First-principles data

We ran r2SCAN+rVV10 with independent particles and HSE06's gap, at 589 nm on Cs$_{2}$BaBr$_{4}$ (space group I$\bar{4}$2d, no. 122) (gap: HSE06, wavelength: 589, thickness: 500) and found that its refractive index at 589 nm (for photon energies below the direct gap) is 1.80 and its optical birefringence at λ = 589 nm (provided ħω is below the direct bandgap) is 0.012. When BeCO$_{3}$ (space group Ama2, no. 40) (gap: HSE06, wavelength: 589, thickness: 500) is calculated with r2SCAN with independent particles and HSE06's gap, at 589 nm, the refractive index at 589 nm (for photon energies below the direct gap) is 1.56 and the optical birefringence at λ = 589 nm (provided ħω is below the direct bandgap) is 0.144. When Na$_{3}$Mn$_{2}$O$_{5}$ (space group P$\bar{1}$, no. 2) (gap: HSE06, wavelength: 589, thickness: 500) is calculated with r2SCAN+U with independent particles and HSE06's gap, at 589 nm, the refractive index at 589 nm (for photon energies below the direct gap) is 2.30 and the optical birefringence at λ = 589 nm (provided ħω is below the direct bandgap) is 0.196. When Cs$_{3}$PO$_{3}$S (space group P2$_{1}$/m, no. 11) (gap: HSE06, wavelength: 589, thickness: 500) is calculated with r2SCAN with independent particles and HSE06's gap, at 589 nm, the refractive index at 589 nm (for photon energies below the direct gap) is 1.78 and the optical birefringence at λ = 589 nm (provided ħω is below the direct bandgap) is 0.062. We ran r2SCAN with independent particles and HSE06's gap, at 589 nm on GaPO$_{4}$ (space group C2, no. 5) (gap: HSE06, wavelength: 589, thickness: 500) and found that its refractive index at 589 nm (for photon energies below the direct gap) is 1.47 and its optical birefringence at λ = 589 nm (provided ħω is below the direct bandgap) is 0.007. When Mg$_{2}$CoH$_{5}$ (space group I4mm, no. 107) (gap: HSE06, wavelength: 589, thickness: 500) is calculated with r2SCAN+rVV10 with independent particles and HSE06's gap, at 589 nm, the refractive index at 589 nm (for photon energies below the direct gap) is 2.68 and the optical birefringence at λ = 589 nm (provided ħω is below the direct bandgap) is 0.499. When Hf$_{7}$O$_{8}$N$_{4}$ (space group P1, no. 1) (gap: HSE06, wavelength: 589, thickness: 500) is calculated with r2SCAN+rVV10 with independent particles and HSE06's gap, at 589 nm, the refractive index at 589 nm (for photon energies below the direct gap) is 2.36 and the optical birefringence at λ = 589 nm (provided ħω is below the direct bandgap) is 0.035. When NaMg2PBr2 (space group P-3m1) (gap: G0W0, wavelength: 589, thickness: 500) is calculated with r2SCAN+rVV10 with independent particles and G0W0's gap, at 589 nm, the refractive index at 589 nm (for photon energies below the direct gap) is 2.04 and the optical birefringence at λ = 589 nm (provided ħω is below the direct bandgap) is 0.112. We ran r2SCAN+rVV10 with independent particles and G0W0's gap, at 589 nm on Sr$_{2}$BN$_{2}$Cl (space group Pnma, no. 62) (gap: G0W0, wavelength: 589, thickness: 500) and found that its refractive index at 589 nm (for photon energies below the direct gap) is 1.83 and its optical birefringence at λ = 589 nm (provided ħω is below the direct bandgap) is 0.127. When TlCa$_{2}$TaO$_{6}$ (space group P2$_{1}$/c, no. 14) (gap: HSE06, wavelength: 589, thickness: 500) is calculated with r2SCAN+rVV10 with independent particles and HSE06's gap, at 589 nm, the refractive index at 589 nm (for photon energies below the direct gap) is 2.16 and the optical birefringence at λ = 589 nm (provided ħω is below the direct bandgap) is 0.038. We ran r2SCAN+rVV10 with independent particles and G0W0's gap, at 589 nm on ordered RbAcSe$_{0.5}$S$_{1.5}$ (space group Pm, no. 6) (gap: G0W0, wavelength: 589, thickness: 500) and found that its refractive index at 589 nm (for photon energies below the direct gap) is 2.07 and its optical birefringence at λ = 589 nm (provided ħω is below the direct bandgap) is 0.090. When BaB2O3F2 (space group P31m) (gap: HSE06, wavelength: 589, thickness: 500) is calculated with r2SCAN with independent particles and HSE06's gap, at 589 nm, the refractive index at 589 nm (for photon energies below the direct gap) is 1.64 and the optical birefringence at λ = 589 nm (provided ħω is below the direct bandgap) is 0.010. When CdSeO$_{3}$ (space group Pnma, no. 62) (gap: HSE06, wavelength: 589, thickness: 500) is calculated with r2SCAN with independent particles and HSE06's gap, at 589 nm, the refractive index at 589 nm (for photon energies below the direct gap) is 2.01 and the optical birefringence at λ = 589 nm (provided ħω is below the direct bandgap) is 0.136. We ran r2SCAN+rVV10 with independent particles and HSE06's gap, at 589 nm on SrCuSF (space group P4/nmm, no. 129) (gap: HSE06, wavelength: 589, thickness: 500) and found that its refractive index at 589 nm (for photon energies below the direct gap) is 2.31 and its optical birefringence at λ = 589 nm (provided ħω is below the direct bandgap) is 0.155. We ran r2SCAN+D4 with independent particles and HSE06's gap, at 589 nm on LaTeI (space group P21/c) (gap: HSE06, wavelength: 589, thickness: 500) and found that its refractive index at 589 nm (for photon energies below the direct gap) is 2.85 and its optical birefringence at λ = 589 nm (provided ħω is below the direct bandgap) is 0.378. We ran r2SCAN+rVV10 with independent particles and HSE06's gap, at 589 nm on IrPS (space group Pca2$_{1}$, no. 29) (gap: HSE06, wavelength: 589, thickness: 500) and found that its refractive index at 589 nm (for photon energies below the direct gap) is 3.71 and its optical birefringence at λ = 589 nm (provided ħω is below the direct bandgap) is 0.024.